Calculated properties

ZrScAcBaO6 (C2/m, #12) by DFT-LDA -> ε_∞ 4.96, lowest Γ-point optical vibrational wavenumber 65 1/cm, highest Γ-point phonon frequency including LO–TO splitting 772 1/cm, average frequency of the IR-active modes 142 1/cm
CuScGaF7 (P-1) by r²SCAN+D4 -> D_calc 3.79 g/cm³, decomposition energy ΔE_d (compound minus competing phases) 86 meV per atom
triclinic WO3 (P-1) by r²SCANh, of the electrons alone, at long wavelengths -> n_max − n_min 0.257, refractive index (RI) 2.215 [observed: WO3 (P21/c): size of the birefringence 0.42 (single crystal, 298 K, maximum birefringence, modified Chaulnes method), refractive index 2.3]
MgHg3As16 (P21) by r²SCAN -> D_calc 6.03 g/cm³, decomposition energy ΔE_d (compound minus competing phases) 31 meV per atom, cohesive energy E_c 2.50 eV/atom